When a neutral Sc antisite on the La site in LaScPd6 (space group P4/mmm) (32-atom supercell) is calculated with rev-vdW-DF2, the density of states within about 0.4 eV of the Fermi energy is 0.568 states/eV per atom.
We ran DFT (LDA) on Pb at the In position in WIr2In (space group P4/mmm) (substitution level 1/8) and found that its density of states within about 0.4 eV of the Fermi energy is 0.487 states/eV per atom.
When In at the Sn position in Ni6SnSe2 (space group Cm) (substitution level 1/4) is calculated with HISS, the density of states within about 0.4 eV of the Fermi energy is 0.362 states/eV per atom.
We ran DFT-r2SCAN on La4AgAl (space group P4/mmm) and found that its density of states within about 0.4 eV of the Fermi energy is 1.138 states/eV per atom.
We ran AM05 on Au at the Cu position in Heusler HfCu2Al (space group Fm-3m) (substitution level 1/16) and found that its density of states within about 0.4 eV of the Fermi energy is 0.298 states/eV per atom.
We ran vdW-DF-C09 on a neutral Hf-site vacancy in HfAgZn (space group I4mm) (27-atom supercell) and found that its density of states within about 0.4 eV of the Fermi energy is 0.694 states/eV per atom.
When Zr at the Y position (16-fold site) in Y3Zn2Al7 (space group C2/m) (substitution level 1/9) is calculated with DFT-PBEsol, the density of states within about 0.4 eV of the Fermi energy is 0.384 states/eV per atom.
We ran r2SCAN+D3(BJ) on Ti at the Ca position (next to 12 Al and 4 Ca) in Ca3YAl8 (space group P3m1) (substitution level 1/9) and found that its density of states within about 0.4 eV of the Fermi energy is 0.500 states/eV per atom.